Relaxed structures from a DFT study of interstitial O near the interface of monoclinic HfO2(001) on amorphous SiO2

They can include metastable forms and reference structures, such as a clean host or a free molecule. Learned potentials proposed many of the starting structures, and made any amorphous part.

A periodic cell (Hf50O179Si39), relaxed in r2SCAN:
268
Lattice="11.4649 0 0 0.1224 11.5557 0 0 0 26.6217" pbc="T T T"
O 0.52 4.08 0.031
O 10.471 1.838 0.08
O 2.868 8.644 0.074
O 7.922 8.854 0.107
O 3.431 11.316 0.08
O 1.168 6.725 0.196
O 6.111 4.163 0.287
O 2.754 2.293 0.49
O 9.639 5.284 0.537
O 0.572 9.304 0.498
O 7.436 0.263 0.598
O 5.449 7.022 0.725
Hf 5.663 11.412 0.671
Hf 3.54 6.783 0.919
Hf 9.975 9.023 0.964
Hf 0.756 2.235 1.203
Hf 7.725 4.503 1.218
Hf 9.101 0.799 1.387
Hf 4.694 3.191 1.372
Hf 2.387 10.098 1.54
Hf 0.115 5.582 1.572
O 3.586 4.908 1.734
Hf 6.802 8 1.668
O 1.169 0.316 1.759
O 8.284 2.701 1.792
O 5.829 9.74 1.875
O 10.61 7.358 1.982
O 5.447 1.45 2.349
O 7.722 6.174 2.439
O 10.105 10.698 2.379
O 0.889 3.773 2.525
O 3.267 8.355 2.552
O 10.786 1.75 2.719
O 8.592 8.68 2.708
O 6.272 4.028 2.811
O 1.645 6.276 2.821
O 3.828 10.971 2.776
O 3.516 2.859 3.212
O 10.3 5.122 3.213
O 8.112 0.567 3.266
O 1.223 9.745 3.26
O 5.862 7.588 3.479
Hf 0.188 0.01 3.64
Hf 7.117 2.302 3.677
Hf 2.599 4.628 3.683
Hf 9.472 6.979 3.693
Hf 4.813 9.361 3.742
Hf 3.948 1.063 4.021
Hf 10.829 3.362 4.132
Hf 1.753 7.942 4.118
Hf 8.639 10.313 4.087
Hf 6.293 5.696 4.158
O 1.909 0.802 4.394
O 8.827 3.028 4.504
O 4.298 5.39 4.467
O 11.202 7.579 4.541
O 6.627 10.047 4.45
O 5.841 1.328 5.029
O 10.519 10.567 5.029
O 1.282 3.649 5.081
O 8.19 5.943 5.092
O 3.626 8.264 5.147
O 11.122 1.485 5.325
O 8.916 8.402 5.346
O 4.347 10.74 5.345
O 6.578 3.794 5.391
O 2.049 6.096 5.404
O 3.569 2.062 5.893
O 10.464 4.416 5.904
O 1.34 8.988 5.912
O 8.254 11.322 5.925
O 5.924 6.604 6.033
Hf 1.565 1.75 6.272
Hf 8.456 4.068 6.342
Hf 10.817 8.649 6.313
Hf 6.251 10.981 6.3
Hf 3.905 6.359 6.374
Hf 9.87 0.454 6.709
Hf 5.293 2.756 6.722
Hf 0.742 5.072 6.743
Hf 3.082 9.667 6.735
Hf 7.666 7.358 6.768
O 2.105 11.459 7.023
O 4.338 4.542 7.145
O 6.682 9.137 7.089
O 8.974 2.284 7.174
O 11.304 6.88 7.19
O 10.845 10.305 7.623
O 6.186 1.062 7.668
O 1.621 3.37 7.696
O 8.533 5.666 7.738
O 3.967 7.964 7.751
O 0.07 1.314 7.936
O 4.752 10.534 7.933
O 6.983 3.628 8.018
O 9.325 8.21 7.982
O 2.411 5.918 8.052
O 8.81 0.132 8.537
O 4.229 2.434 8.531
O 11.063 4.704 8.494
O 1.992 9.326 8.522
O 6.618 7.033 8.661
Hf 5.628 8.809 8.931
Hf 1.066 11.15 8.863
Hf 7.912 1.928 8.968
Hf 3.269 4.202 8.979
Hf 10.206 6.517 8.994
Hf 4.694 0.616 9.294
Hf 0.111 2.944 9.343
Hf 9.356 9.858 9.318
Hf 2.449 7.563 9.435
Hf 7.043 5.204 9.45
O 2.684 0.284 9.648
O 7.366 9.524 9.713
O 5.014 4.88 9.873
O 0.482 7.113 9.891
O 9.624 2.485 9.968
O 11.245 10.142 10.172
O 6.581 0.863 10.271
O 1.953 3.191 10.317
O 8.888 5.531 10.386
O 4.371 7.737 10.38
O 0.432 1.024 10.537
O 5.115 10.225 10.511
O 7.316 3.34 10.598
O 9.653 8.004 10.614
O 2.74 5.597 10.694
O 11.215 4.189 11.028
O 4.3 1.652 11.072
O 8.946 10.906 11.136
O 2.073 8.766 11.15
O 6.598 6.171 11.445
Hf 2.29 1.217 11.519
Hf 4.628 5.893 11.647
Hf 7.034 10.427 11.604
Hf 0.091 8.253 11.687
Hf 6.13 2.227 11.818
Hf 9.375 3.618 11.818
Hf 10.74 11.519 11.805
Hf 3.838 9.433 11.898
Hf 8.426 7.043 12.003
Hf 1.434 4.622 12.052
O 2.987 11.11 12.288
O 7.468 8.709 12.394
O 4.964 3.866 12.543
O 1.334 6.801 12.681
O 11.026 9.838 12.694
O 9.566 1.522 12.781
O 2.463 2.906 12.85
O 7.138 0.618 12.896
O 8.919 5.213 13.012
O 10.342 7.175 13.022
O 3.932 7.651 13
O 0.697 0.649 13.122
O 7.61 3.012 13.141
O 5.413 10.459 13.084
O 10.812 3.509 13.407
O 3.165 5.342 13.358
O 11.373 4.873 13.489
O 4.715 1.571 13.597
Si 3.925 3.083 13.558
Si 2.646 6.854 13.641
Si 8.21 1.61 13.676
Si 9.967 5.92 14.114
Si 4.996 0.025 14.222
O 1.575 9.814 14.287
Si 0.832 11.3 14.45
O 8.636 6.884 14.689
O 3.886 10.997 15.049
O 10.782 11.056 15.034
O 3.793 3.415 15.095
O 2.265 7.407 15.117
O 8.197 1.559 15.299
O 6.082 0.21 15.396
O 10.409 5.385 15.633
Si 1.585 8.809 15.574
O 1.518 0.421 15.709
O 8.95 9.256 15.859
O 11.499 8.685 16.016
Si 8.464 7.711 16.055
Si 10.403 9.902 16.109
Si 6.86 1.333 16.239
Si 2.897 11.126 16.301
O 5.984 2.704 16.403
Si 4.584 3.537 16.485
O 6.929 7.705 16.517
O 4.768 5.126 16.703
O 2.433 9.61 16.713
Si 10.418 5.849 17.19
O 9.3 7.023 17.276
O 3.462 0.327 17.538
O 0.41 6.457 17.548
O 3.563 2.971 17.594
O 10.469 10.575 17.561
O 7.178 0.763 17.716
O 4.672 7.661 17.66
Si 6.174 8.273 17.822
O 6.398 9.861 17.838
Si 4.337 6.089 17.933
O 2.799 5.928 18.319
Si 3.131 1.656 18.413
O 10.158 4.715 18.359
Si 7.081 11.043 18.714
O 1.561 1.635 18.772
Si 1.359 6.382 18.848
Si 10.158 10.671 19.132
O 5.245 5.562 19.159
O 6.73 7.725 19.256
O 8.543 10.683 19.337
O 1.456 7.807 19.582
O 10.759 0.448 19.679
O 4.057 1.654 19.718
Si 10.842 4.439 19.836
O 0.746 5.304 19.883
O 10.838 9.417 19.905
O 6.009 11.292 19.898
Si 0.485 1.494 19.981
O 11.206 2.905 20.122
Si 6.269 6.406 20.068
O 7.535 5.485 20.391
Si 0.822 8.967 20.485
O 1.896 10.193 20.485
Si 4.917 0.732 20.717
O 9.905 4.864 21.088
O 1.317 1.048 21.32
O 5.477 6.763 21.447
O 5.965 1.678 21.495
O 3.912 11.526 21.636
Si 8.416 5.017 21.658
Si 2.298 11.253 21.661
O 5.256 4.145 21.951
O 0.624 8.493 22.026
O 7.796 3.599 22.215
Si 6.298 2.976 22.378
Si 5.043 5.646 22.536
O 8.336 6.19 22.796
O 3.545 5.785 23.06
O 1.787 10.589 23.072
Si 0.781 9.325 23.405
O 5.994 5.781 23.841
O 6.046 2.454 23.9
O 10.801 9.816 23.92
Si 7.362 6.581 24.048
O 10.105 0.692 24.306
O 1.67 4.718 24.335
O 7.058 8.141 24.287
O 11.236 2.972 24.391
Si 3.196 5.171 24.529
O 8.284 10.366 24.464
O 3.51 1.41 24.57
O 1.325 8.367 24.585
O 10.65 5.473 24.749
Si 9.807 10.746 24.775
Si 4.782 2.418 24.885
O 4.1 3.871 24.903
Si 0.305 4.356 25.046
Si 11.073 1.6 25.183
Si 7.256 9.412 25.29
O 8.085 6.009 25.393
O 1.103 1.046 25.649
O 3.449 6.222 25.673
O 5.932 10.217 25.697
Si 9.655 6.2 25.791
Si 2.735 1.08 25.961
O 10.11 7.713 25.99
Si 1.367 8.208 26.186
O 5.189 1.827 26.359
O 9.966 10.756 26.393

A periodic cell (Hf50O179Si39, charge +1, net moment 1 μB), relaxed in r2SCAN:
268
Lattice="11.4649 0 0 0.1224 11.5557 0 0 0 26.6217" pbc="T T T"
O 0.513 4.074 0.027
O 10.464 1.837 0.075
O 2.868 8.635 0.076
O 7.921 8.862 0.109
O 3.421 11.307 0.075
O 1.161 6.722 0.19
O 6.095 4.152 0.274
O 2.749 2.282 0.491
O 0.573 9.301 0.49
O 7.43 0.259 0.601
O 9.644 5.279 0.552
O 5.452 7.002 0.736
Hf 5.656 11.408 0.661
Hf 3.54 6.776 0.918
Hf 9.977 9.021 0.953
Hf 0.752 2.232 1.192
Hf 7.712 4.504 1.195
Hf 9.1 0.797 1.374
Hf 4.685 3.185 1.359
Hf 2.384 10.094 1.529
Hf 0.118 5.579 1.564
O 3.575 4.898 1.73
Hf 6.806 7.997 1.658
O 1.161 0.309 1.754
O 8.276 2.702 1.78
O 5.823 9.73 1.868
O 10.615 7.358 1.983
O 5.45 1.45 2.35
O 7.729 6.168 2.438
O 10.105 10.698 2.378
O 0.893 3.77 2.522
O 3.269 8.354 2.552
O 10.787 1.752 2.717
O 8.595 8.677 2.702
O 6.269 4.033 2.796
O 1.65 6.277 2.816
O 3.829 10.969 2.766
O 3.519 2.855 3.215
O 10.319 5.124 3.23
O 8.119 0.569 3.265
O 1.225 9.739 3.26
O 5.873 7.588 3.48
Hf 0.189 0.004 3.626
Hf 7.118 2.303 3.653
Hf 2.6 4.623 3.671
Hf 9.476 6.975 3.68
Hf 4.813 9.354 3.726
Hf 3.951 1.056 4.005
Hf 10.837 3.357 4.124
Hf 6.299 5.693 4.14
Hf 1.753 7.936 4.107
Hf 8.644 10.31 4.069
O 1.912 0.797 4.386
O 6.631 10.046 4.438
O 8.832 3.036 4.49
O 4.3 5.401 4.451
O 11.205 7.574 4.542
O 5.846 1.319 5.022
O 10.524 10.552 5.027
O 1.287 3.638 5.082
O 8.199 5.932 5.095
O 3.627 8.251 5.144
O 11.124 1.472 5.323
O 8.918 8.395 5.339
O 4.347 10.727 5.338
O 6.578 3.784 5.371
O 2.043 6.078 5.4
O 3.573 2.044 5.89
O 10.475 4.387 5.938
O 1.345 8.969 5.922
O 8.26 11.309 5.919
O 5.933 6.596 6.029
Hf 1.571 1.739 6.256
Hf 8.46 4.059 6.316
Hf 3.909 6.363 6.347
Hf 10.821 8.642 6.3
Hf 6.258 10.971 6.275
Hf 9.877 0.438 6.686
Hf 5.303 2.738 6.689
Hf 0.759 5.053 6.743
Hf 7.675 7.354 6.748
Hf 3.087 9.659 6.723
O 2.096 11.445 7.017
O 8.962 2.261 7.145
O 4.341 4.527 7.11
O 6.693 9.132 7.083
O 11.302 6.857 7.192
O 10.855 10.298 7.621
O 6.199 1.051 7.655
O 1.63 3.353 7.695
O 8.55 5.655 7.747
O 3.978 7.959 7.747
O 0.065 1.314 7.946
O 4.761 10.525 7.923
O 6.984 3.621 7.994
O 2.421 5.917 8.028
O 9.336 8.21 7.977
O 8.82 0.122 8.531
O 4.25 2.42 8.519
O 2.005 9.319 8.535
O 11.117 4.698 8.584
O 6.632 7.031 8.642
Hf 7.906 1.906 8.92
Hf 3.296 4.192 8.916
Hf 5.64 8.808 8.913
Hf 1.062 11.134 8.853
Hf 10.224 6.514 8.97
Hf 4.701 0.598 9.272
Hf 9.374 9.856 9.31
Hf 0.105 2.896 9.358
Hf 7.049 5.203 9.393
Hf 2.458 7.554 9.418
O 2.69 0.275 9.63
O 7.385 9.5 9.721
O 5.045 4.868 9.827
O 9.594 2.528 9.929
O 0.494 7.082 9.894
O 11.252 10.13 10.171
O 6.596 0.85 10.254
O 1.983 3.181 10.296
O 8.927 5.458 10.404
O 4.38 7.731 10.372
O 0.434 1.002 10.542
O 5.124 10.207 10.506
O 7.317 3.349 10.59
O 2.797 5.579 10.633
O 9.667 7.961 10.614
O 4.319 1.601 11.07
O 8.962 10.906 11.136
O 2.069 8.692 11.185
O 11.228 3.973 11.25
O 6.61 6.201 11.359
Hf 2.313 1.151 11.507
Hf 4.659 5.88 11.603
Hf 7.042 10.427 11.592
Hf 9.201 3.717 11.696
Hf 0.092 8.157 11.713
Hf 6.14 2.178 11.809
Hf 10.758 11.476 11.824
Hf 1.582 4.507 11.936
Hf 3.855 9.38 11.898
Hf 8.388 7.069 11.978
O 2.988 11.048 12.268
O 7.464 8.72 12.418
O 5.011 3.848 12.51
O 1.296 6.648 12.652
O 11.009 9.756 12.68
O 9.664 1.579 12.798
O 2.542 2.83 12.813
O 7.202 0.605 12.876
O 3.905 7.579 12.981
O 0.728 0.611 13.123
O 7.661 2.991 13.082
O 8.635 5.266 13.052
O 10.302 7.007 13.059
O 5.424 10.458 13.075
O 3.177 5.267 13.303
Si 3.983 3.071 13.547
O 4.786 1.565 13.593
Si 8.279 1.601 13.649
O 10.61 4.361 13.613
Si 2.617 6.767 13.611
O 0.444 4.346 13.828
Si 5.028 0.01 14.233
Si 9.688 5.923 14.215
O 1.583 9.778 14.268
Si 0.853 11.265 14.455
O 8.501 6.958 14.771
O 10.785 11.043 14.999
O 3.837 3.429 15.073
O 2.216 7.348 15.068
O 3.901 11.017 15.052
O 8.22 1.582 15.272
O 6.131 0.187 15.385
Si 1.578 8.766 15.552
O 1.52 0.369 15.727
O 10.329 5.488 15.684
O 8.934 9.312 15.901
O 11.489 8.687 16
Si 8.41 7.792 16.146
Si 10.412 9.92 16.115
Si 6.891 1.331 16.226
Si 2.909 11.081 16.313
O 6.003 2.694 16.382
Si 4.6 3.522 16.487
O 6.879 7.763 16.588
O 4.773 5.106 16.745
O 2.463 9.547 16.675
Si 10.386 5.929 17.254
O 9.271 7.107 17.349
O 3.443 0.268 17.57
O 3.561 2.912 17.55
O 0.397 6.5 17.578
O 10.522 10.609 17.553
O 7.205 0.766 17.703
O 4.624 7.657 17.701
Si 6.104 8.314 17.887
O 6.325 9.902 17.87
Si 4.325 6.075 17.97
O 2.782 5.888 18.329
Si 3.123 1.624 18.412
O 10.127 4.774 18.395
Si 7.084 11.06 18.72
O 1.554 1.629 18.77
Si 1.362 6.391 18.871
Si 10.174 10.677 19.124
O 5.242 5.578 19.2
O 6.677 7.776 19.312
O 8.554 10.66 19.297
O 1.496 7.818 19.595
O 10.749 0.457 19.695
O 4.059 1.654 19.708
Si 10.829 4.461 19.861
O 0.731 5.328 19.908
O 10.857 9.415 19.88
O 6.045 11.331 19.924
Si 0.478 1.506 19.984
O 11.2 2.921 20.103
Si 6.254 6.437 20.113
O 7.54 5.538 20.422
Si 0.838 8.979 20.482
O 1.899 10.214 20.485
Si 4.918 0.75 20.727
O 9.901 4.87 21.122
O 1.313 1.067 21.323
O 5.949 1.704 21.511
O 5.465 6.786 21.491
O 3.91 11.542 21.639
Si 8.411 5.035 21.685
Si 2.297 11.272 21.665
O 5.247 4.164 21.963
O 0.626 8.506 22.021
O 7.787 3.614 22.224
Si 6.289 2.996 22.391
Si 5.03 5.656 22.563
O 8.332 6.186 22.843
O 3.529 5.789 23.073
O 1.783 10.604 23.074
Si 0.784 9.332 23.402
O 6.041 2.473 23.913
O 5.977 5.772 23.873
O 10.803 9.811 23.927
Si 7.344 6.57 24.083
O 10.097 0.689 24.301
O 1.649 4.732 24.336
O 7.044 8.132 24.307
O 11.231 2.968 24.384
Si 3.178 5.167 24.535
O 8.281 10.361 24.46
O 3.505 1.402 24.566
O 1.331 8.369 24.579
O 10.623 5.461 24.752
Si 9.803 10.743 24.77
Si 4.771 2.416 24.884
O 4.071 3.861 24.916
Si 0.289 4.352 25.041
Si 11.066 1.597 25.175
Si 7.253 9.413 25.289
O 8.062 6.002 25.439
O 1.096 1.046 25.651
O 3.443 6.216 25.68
O 5.927 10.217 25.694
Si 9.644 6.192 25.802
Si 2.728 1.072 25.954
O 10.1 7.706 25.993
Si 1.37 8.203 26.177
O 5.178 1.816 26.358
O 9.96 10.757 26.392

A periodic cell (Hf50O179Si39, charge +1, net moment 1 μB), relaxed in r2SCAN:
268
Lattice="11.4649 0 0 0.1224 11.5557 0 0 0 26.6217" pbc="T T T"
O 0.511 4.083 0.021
O 10.449 1.859 0.073
O 2.862 8.636 0.077
O 7.915 8.882 0.121
O 3.404 11.305 0.071
O 1.16 6.718 0.199
O 6.072 4.151 0.26
O 2.727 2.282 0.484
O 0.563 9.303 0.488
O 7.414 0.274 0.604
O 9.64 5.277 0.566
O 5.459 7.002 0.726
Hf 5.639 11.421 0.675
Hf 3.546 6.778 0.907
Hf 9.971 9.027 0.961
Hf 0.738 2.238 1.192
Hf 7.69 4.512 1.184
Hf 9.087 0.805 1.374
Hf 4.669 3.191 1.357
Hf 2.378 10.098 1.529
Hf 0.114 5.58 1.57
O 3.565 4.905 1.725
Hf 6.805 7.998 1.663
O 1.153 0.315 1.752
O 8.262 2.713 1.77
O 5.819 9.73 1.864
O 10.613 7.363 1.983
O 5.441 1.458 2.344
O 7.725 6.169 2.439
O 10.098 10.703 2.381
O 0.888 3.771 2.522
O 3.267 8.356 2.547
O 10.777 1.756 2.716
O 8.593 8.678 2.704
O 6.256 4.042 2.784
O 1.644 6.278 2.82
O 3.831 10.977 2.751
O 3.512 2.861 3.212
O 10.327 5.134 3.243
O 8.113 0.577 3.261
O 1.221 9.743 3.254
O 5.867 7.59 3.478
Hf 0.187 0.011 3.625
Hf 7.115 2.315 3.646
Hf 2.594 4.63 3.675
Hf 9.477 6.979 3.684
Hf 4.811 9.358 3.719
Hf 3.95 1.062 4.002
Hf 10.836 3.36 4.129
Hf 6.299 5.696 4.14
Hf 1.752 7.939 4.103
Hf 8.645 10.316 4.066
O 1.912 0.797 4.386
O 4.3 5.404 4.449
O 6.631 10.045 4.429
O 8.829 3.054 4.474
O 11.206 7.579 4.54
O 5.845 1.326 5.011
O 10.525 10.557 5.026
O 1.289 3.644 5.084
O 8.201 5.936 5.095
O 3.63 8.255 5.139
O 11.126 1.475 5.316
O 8.923 8.398 5.342
O 4.35 10.736 5.323
O 6.574 3.792 5.351
O 2.042 6.086 5.399
O 3.574 2.054 5.886
O 1.346 8.983 5.902
O 8.26 11.308 5.905
O 10.478 4.376 5.951
O 5.939 6.599 6.032
Hf 1.571 1.748 6.254
Hf 8.459 4.065 6.309
Hf 3.912 6.367 6.342
Hf 10.828 8.638 6.305
Hf 6.261 10.973 6.262
Hf 9.884 0.426 6.68
Hf 5.301 2.755 6.679
Hf 7.684 7.358 6.749
Hf 3.089 9.665 6.71
Hf 0.755 5.069 6.754
O 2.121 11.459 7.018
O 8.945 2.243 7.101
O 4.349 4.538 7.111
O 6.698 9.135 7.076
O 11.287 6.858 7.19
O 6.198 1.06 7.636
O 10.866 10.293 7.625
O 1.641 3.362 7.7
O 8.562 5.663 7.746
O 3.991 7.966 7.745
O 0.083 1.307 7.932
O 4.766 10.533 7.911
O 6.996 3.642 7.961
O 2.434 5.927 8.014
O 9.334 8.213 7.983
O 8.805 0.095 8.501
O 4.268 2.439 8.523
O 1.997 9.315 8.481
O 11.14 4.719 8.607
O 6.657 7.046 8.662
Hf 1.078 11.129 8.843
Hf 7.887 1.878 8.861
Hf 3.314 4.215 8.934
Hf 5.658 8.819 8.911
Hf 10.214 6.531 9.011
Hf 4.69 0.603 9.259
Hf 0.153 2.905 9.344
Hf 9.369 9.838 9.319
Hf 7.086 5.214 9.387
Hf 2.503 7.566 9.395
O 2.693 0.262 9.65
O 7.383 9.537 9.717
O 9.623 2.455 9.836
O 5.083 4.906 9.834
O 0.516 7.143 9.849
O 6.58 0.839 10.235
O 11.259 10.127 10.179
O 2.015 3.183 10.296
O 8.938 5.419 10.395
O 4.428 7.734 10.367
O 0.448 1.003 10.538
O 7.315 3.303 10.499
O 5.132 10.237 10.493
O 2.811 5.606 10.609
O 9.635 7.968 10.642
O 4.305 1.613 11.06
O 2.132 8.854 11.06
O 8.965 10.954 11.122
O 11.238 3.901 11.242
Hf 2.309 1.19 11.518
Hf 9.186 3.611 11.534
O 6.699 6.145 11.51
Hf 4.697 5.928 11.602
Hf 0.155 8.324 11.592
Hf 7.055 10.476 11.575
Hf 6.116 2.2 11.769
Hf 10.746 11.544 11.821
Hf 3.866 9.459 11.882
Hf 1.591 4.558 11.97
Hf 8.415 7.066 12.242
O 3.014 11.124 12.338
O 7.515 8.761 12.396
O 4.999 3.864 12.474
O 1.444 6.911 12.556
O 11.01 9.836 12.681
O 9.636 1.667 12.771
O 2.542 2.874 12.836
O 7.206 0.674 12.853
O 10.485 7.083 12.893
O 7.608 3.081 13.011
O 9.311 4.95 13.047
O 4.003 7.701 12.986
O 5.453 10.506 13.069
O 0.689 0.632 13.158
O 3.253 5.382 13.24
Si 3.999 3.102 13.539
O 4.81 1.61 13.591
Si 8.244 1.713 13.621
O 0.473 4.749 13.638
Si 10.639 5.638 13.609
Si 2.7 6.882 13.568
Si 5.044 0.055 14.222
O 1.6 9.775 14.268
O 8.295 6.959 14.424
Si 0.822 11.24 14.462
O 10.774 10.955 15.034
O 3.876 3.503 15.057
O 2.302 7.36 15.069
O 3.907 11.124 15.06
O 8.194 1.686 15.245
O 10.465 6.046 15.259
O 6.168 0.197 15.362
Si 1.663 8.773 15.557
O 1.477 0.345 15.748
O 9.037 9.063 15.849
Si 8.335 7.6 15.914
O 10.415 4.932 16.07
O 0.142 8.65 16.087
Si 10.44 9.797 16.125
Si 6.899 1.345 16.219
Si 2.91 11.119 16.315
O 5.973 2.675 16.432
Si 4.587 3.534 16.499
O 6.829 7.73 16.456
O 2.562 9.56 16.66
O 4.774 5.105 16.806
O 9.034 6.758 17.173
O 3.511 2.931 17.532
O 3.393 0.299 17.603
Si 10.234 5.781 17.572
O 10.426 10.517 17.554
O 7.254 0.729 17.669
O 4.641 7.638 17.739
O 0.183 6.49 17.823
Si 6.154 8.245 17.83
O 6.41 9.832 17.87
Si 4.289 6.07 18.016
O 2.711 5.905 18.299
Si 3.093 1.663 18.432
O 10.005 4.676 18.716
Si 7.106 11.038 18.703
O 1.531 1.711 18.83
Si 1.323 6.334 18.981
Si 10.165 10.64 19.133
O 6.766 7.647 19.224
O 5.172 5.562 19.274
O 8.553 10.671 19.359
O 10.786 0.413 19.667
O 4.045 1.69 19.719
O 1.492 7.745 19.708
O 10.862 9.378 19.883
O 6.022 11.347 19.856
Si 0.483 1.464 20.05
O 0.768 5.215 20.013
Si 10.845 4.386 20.118
Si 6.283 6.384 20.115
O 11.169 2.841 20.33
O 7.57 5.48 20.459
Si 0.826 8.952 20.527
O 1.913 10.161 20.509
Si 4.922 0.757 20.7
O 1.333 0.998 21.36
O 9.941 4.871 21.357
O 5.961 1.702 21.488
O 5.532 6.783 21.506
O 3.94 11.515 21.616
Si 2.336 11.216 21.685
Si 8.397 5.024 21.78
O 5.257 4.168 21.972
O 0.578 8.507 22.063
O 7.779 3.596 22.292
Si 6.274 2.981 22.403
Si 5.036 5.663 22.569
O 8.279 6.201 22.898
O 3.522 5.8 23.047
O 1.839 10.553 23.099
Si 0.788 9.327 23.438
O 6 2.441 23.909
O 5.936 5.773 23.914
O 10.829 9.852 23.967
Si 7.296 6.579 24.142
O 10.062 0.714 24.31
O 1.618 4.787 24.318
O 7.001 8.139 24.346
O 11.242 2.974 24.377
Si 3.159 5.183 24.515
O 8.283 10.349 24.461
O 3.469 1.393 24.561
O 1.319 8.337 24.592
O 10.581 5.452 24.758
Si 9.794 10.763 24.787
Si 4.728 2.411 24.88
O 4.028 3.857 24.881
Si 0.275 4.367 25.039
Si 11.049 1.611 25.176
Si 7.24 9.431 25.307
O 8.028 6.007 25.491
O 1.069 1.034 25.649
O 3.444 6.22 25.667
O 5.918 10.245 25.697
Si 9.624 6.193 25.821
Si 2.701 1.066 25.955
O 10.082 7.707 25.998
Si 1.363 8.198 26.191
O 5.143 1.821 26.354
O 9.946 10.778 26.407
